Task: estimate the r²SCAN+rVV10, quasi-harmonic to first order result for tetragonal MgCd2ZnTe4 [I-4].
Answer: average linear thermal expansion coefficient from 300 to 1000 K calculated with r2SCAN 6.2 10⁻⁶/K, thermal pressure coefficient αK_T at 300 K calculated with r²SCAN 0.75 MPa/K, average Grüneisen parameter at 300 K (r2SCAN) 0.62, direction-averaged linear expansion coefficient αL(300 K) computed with the r2SCAN functional 5.8 10⁻⁶/K, αa (300 K, r2SCAN) 5.6 10⁻⁶/K and linear thermal expansion coefficient along the b axis at 300 K (r2SCAN) 5.6 10⁻⁶/K

Task: estimate the DFT (r2SCAN) result for the (10-12) surface of Y4AlN3 [P63/mmc].
Answer: surface energy σ 1.44 J m⁻²